Computed values

At the r²SCAN level, the orthorhombic silver indium sulfide (1 0 0) surface shows a surface energy of 0.44 J/m2.

According to r²SCAN, the GaFe2Sm5 (1 0 1) surface (space group No. 140) has a surface energy of 1.10 J/m2.

According to r2SCAN+rVV10, the K2Sb2Te3 (01-15) surface (space group No. 166) (remark: perhaps lowered by a distortion) has a surface energy of 0.01 J/m2.

At the r²SCAN level, the zirconium dioxide (1 1 0) surface (space group No. 15) shows a surface energy of 0.66 J/m2. Experiment gives ZrO2 (monoclinic, P21/c) a mean surface energy of 1.9 J/m² (surface enthalpy, derived from calorimetric data).

According to r²SCAN, the calcium carbide (0 0 1) surface (space group No. 2) has a surface energy of 0.75 J/m2.

At the GGA-PBEsol level, the FeMnB (10-10) surface (space group No. 186) (no spin) shows a surface energy of 3.40 J/m2.

At the r²SCAN level, the magnesium orthosilicate (21-30) surface (space group No. 164) shows a surface energy of 1.74 J/m2.

At the r²SCAN level, the VNbTi2 (1 0 1) surface (space group No. 44) shows a surface energy of 2.04 J/m2.

At the r2SCAN+rVV10 level, the cobalt bromide (1 0 2) surface (space group No. 62) (remark: may be polar) shows a surface energy of 0.28 J/m2.

At the r2SCAN+rVV10 level, the MgBa2Se4 (0 1 0) surface (space group No. 21) shows a surface energy of 0.38 J/m2.

According to r²SCAN, the (1 0 1) facet of Sr-åkermanite (strontium magnesium disilicate) (space group No. 113) has a surface energy of 1.07 J/m2.

According to r2SCAN+rVV10, the (10-1) surface of SbBr2Cl9 (space group P-1) has a surface energy of 0.14 J/m2.

According to r²SCAN, the (101) surface of MoFe2B4 (space group Immm) has a surface energy of 2.15 J/m2.

At the r²SCAN level, the V3LiSe4 (1 1 0) surface (space group No. 215) shows a surface energy of 0.42 J/m2.

At the r²SCAN level, the HfAlScMgO6 (01-12) surface (space group No. 146) (remark: may be polar) shows a surface energy of 1.70 J/m2.

According to r²SCAN, the CuPd3Ni4 (1 1 3) surface (space group No. 99) has a surface energy of 1.77 J/m2.

At the GGA-PBEsol level, the Ga2Ni3As (0 3 1) surface (space group No. 62) (no spin) shows a surface energy of 1.43 J/m2.

At the r²SCAN level, the BiSnCdAgSr2 (10-12) surface (space group No. 156) shows a surface energy of 0.66 J/m2.

At the r²SCAN level, the MnLa3PO3Te (1 0 5) surface (space group No. 129) shows a surface energy of 0.75 J/m2.

At the r²SCAN level, the Bi2Ba4Te (3 0 1) surface (space group No. 122) shows a surface energy of 0.53 J/m2.

According to r²SCAN, the CaNaP (2 1 1) surface (space group No. 129) has a surface energy of 0.58 J/m2.

According to r2SCAN+rVV10, the TiBaCs2Se5 (1 0 0) surface (space group No. 19) has a surface energy of 0.35 J/m2.

At the r²SCAN level, the NiMnZr (2 1 3) surface (space group No. 38) shows a surface energy of 2.04 J/m2.

According to r²SCAN, the Ni2Th (0001) surface (space group No. 191) (no spin) has a surface energy of 1.64 J/m2.

According to r²SCAN, the PtAs2O6 (0001) surface (space group No. 162) has a surface energy of 0.56 J/m2.

According to r²SCAN, the ordered Be2GaGe1.5Si0.5N5 (0 1 0) surface (space group No. 5) (remark: may be polar) has a surface energy of 3.41 J/m2.

At the r²SCAN level, the Mn2SrAs2 (0 0 1) surface (space group No. 139) (remark: may be polar) shows a surface energy of 1.25 J/m2.

According to r²SCAN, the Ge3ReO8 (0 3 1) surface (space group No. 31) (remark: may be polar) has a surface energy of 1.35 J/m2.

According to r²SCAN, the (01-1) surface of Sr4Ca4Ti3Ge5O24 (space group P1) has a surface energy of 1.36 J/m2.

According to r²SCAN, the (102) surface of Mn2FeCuN (space group P4/mmm) has a surface energy of 1.89 J/m2.

According to r²SCAN, the (110) surface of FeZn (space group P4/mmm) has a surface energy of 1.84 J/m2.

According to GGA-PBEsol, the Os3UB (1 1 1) surface (space group No. 221) has a surface energy of 2.34 J/m2.